First-principles data

S4TaW in P-6m2, no. 187, Sb atom occupying a Ta lattice site (Sb_Ta), 1-in-4 replacement
functional: PBE+D3(BJ)
substitution energy E_sub: 4.75 eV

titanium mononitride (TiN) in I4/mmm, no. 139, F atom occupying a N lattice site (F_N), 1-in-16 doping, with +0.75% equibiaxial strain parallel to (001)
functional: GGA-PBEsol
substitution energy E_sub: -0.35 eV

yttrium hexaboride (YB6) in Pm-3m, no. 221, Hf atom occupying an Y lattice site (Hf_Y), 1-in-8 replacement
functional: PET-MAD-S 1.6 (machine-learned potential)
substitution energy E_sub: 4.07 eV

GeHfN4Sn2 in Cm, no. 8, vanadium atom occupying a Ge lattice site, 1-in-4 replacement
functional: SCAN
remark: doubtful: it includes the strain energy of another functional's geometry
substitution energy E_sub: -1.59 eV

MgO6Zn5 in Cm, no. 8, In atom occupying a Zn lattice site (In_Zn) (site 1 of 5), 1-in-15 replacement
functional: GGA-PBE
remark: doubtful: it includes the strain energy of another functional's geometry
substitution energy E_sub: 1.09 eV

N2WZr in P-6m2, no. 187, B atom occupying a N lattice site (B_N) (next to 3 W and 2 Zr), 1-in-16 replacement
functional: GGA-PBEsol
remark: doubtful
substitution energy E_sub: 0.92 eV

YBi2O4Br in P4/mmm, I substituting for Br, 1 in 4
functional: r²SCAN
substitution energy E_sub: 0.67 eV

MnS in R-3m, Cl substituting for S, 1 in 14
functional: GGA-PBEsol
substitution energy E_sub: 0.29 eV

titanium arsenide (TiAs) in P63/mmc, no. 194, Pb atom occupying an As lattice site (Pb_As) (site 2 of 2), 1-in-16 replacement
functional: GGA-PBE
substitution energy E_sub: 2.14 eV

LiInO2 in R-3m, As substituting for O, 1 in 14
functional: GGA-PBEsol
substitution energy E_sub: 5.70 eV

pyrochlore La2Ti2O7 in Fd-3m, Sn substituting for Ti, 1 in 8
functional: WC
remark: doubtful: it includes the strain energy of another functional's geometry
substitution energy E_sub: 4.73 eV

GeSb2Se4 in R3m, As substituting for Se (next to 3 Sb), 1 in 16
functional: SCAN
remark: doubtful: it includes the strain energy of another functional's geometry
substitution energy E_sub: 0.52 eV

HfO8TiZr2 in Pm, no. 6, Bi atom occupying a Ti lattice site (Bi_Ti), 1-in-4 replacement
functional: r²SCAN
remark: doubtful: it includes the strain energy of another functional's geometry
substitution energy E_sub: 7.17 eV

ordered HgSe0.75Te0.25 in P3m1, no. 156, Ag atom occupying a Hg lattice site (Ag_Hg) (site 1 of 4), 1-in-16 replacement
functional: r2SCAN+D3(BJ)
remark: doubtful: it includes the strain energy of another functional's geometry
substitution energy E_sub: 0.42 eV

Al2LaO6Y in R32, no. 155, Ti atom occupying an Y lattice site (Ti_Y), 1-in-4 replacement
functional: GGA-PBE
substitution energy E_sub: 3.94 eV

LiPd2Cu in Fm-3m, In substituting for Pd, 1 in 16
functional: r2SCAN+rVV10
remark: doubtful: it includes the strain energy of another functional's geometry
substitution energy E_sub: -0.82 eV